Ru7Co (Fm-3m), +1.6% (001) biaxial strain, out-of-plane dimension fixed by optB88-vdW => density of states within about 0.2 eV of the Fermi level 1.120 states/eV per atom
TiMoS4 (P-6m2), (0001) biaxial strain, ε = -1% by r2SCAN meta-GGA => density of states within about 0.2 eV of the Fermi level 0.240 states/eV per atom
TaCu (Pm-3m) by HSE12s => density of states within about 0.2 eV of the Fermi level 0.272 states/eV per atom, mean Fermi velocity 4.208 10⁵ m/s
MoMnRuZn (F-43m) by TM => density of states within about 0.2 eV of the Fermi level 0.748 states/eV per atom, mean Fermi velocity 2.234 10⁵ m/s, spin polarisation near the Fermi level -83.19 %, largest spin moment on one atom 1.211 μB
Sn2Si2CGe3 (Cmm2), +1.5% shear strain between [001] and [010] by vdW-DF-C09 => density of states within about 0.2 eV of the Fermi level 0.142 states/eV per atom
CaV2In4 (I4/mmm), on the lattice of CaTi2In4 by GGA-PBEsol => density of states within about 0.2 eV of the Fermi level 0.765 states/eV per atom, spin polarisation near the Fermi level -13.11 %, largest spin moment on one atom 0.623 μB
Nb2Ga (I4/mmm) by DFT-LDA => density of states within about 0.2 eV of the Fermi level 0.956 states/eV per atom, mean Fermi velocity 2.983 10⁵ m/s
Y2ScInN (P4/mmm) by HSE06 hybrid DFT => density of states within about 0.2 eV of the Fermi level 0.395 states/eV per atom
Co3CuAl4 (P2/m), ε_[001] = +3.6%, uniaxial by LAK => density of states within about 0.2 eV of the Fermi level 0.483 states/eV per atom
Co2SiGe (Cm) by r2SCAN meta-GGA => density of states within about 0.2 eV of the Fermi level 0.515 states/eV per atom
VNi2Ge (I4/mmm) by OFR2 => density of states within about 0.2 eV of the Fermi level 1.054 states/eV per atom, mean Fermi velocity 1.778 10⁵ m/s, spin polarisation near the Fermi level 35.66 %, largest spin moment on one atom 0.774 μB
Ta2W3Ni (C2), under 8 GPa by HSE06 hybrid DFT => density of states within about 0.2 eV of the Fermi level 0.716 states/eV per atom
Sr2Ni3O5 (Immm) by GGA-PBEsol => density of states within about 0.2 eV of the Fermi level 0.615 states/eV per atom, spin polarisation near the Fermi level -30.46 %, largest spin moment on one atom 1.094 μB
NdAuIn3 (I4mm) by r2SCAN meta-GGA => density of states within about 0.2 eV of the Fermi level 0.749 states/eV per atom, spin polarisation near the Fermi level 62.89 %, largest spin moment on one atom 3.099 μB
platinum carbide (PtC) (R-3m), constrained to the PtB lattice by rev-vdW-DF2 => density of states within about 0.2 eV of the Fermi level 0.446 states/eV per atom, mean Fermi velocity 4.894 10⁵ m/s
Ta2Nb2VN5 (P-6m2) by LAK => density of states within about 0.2 eV of the Fermi level 0.042 states/eV per atom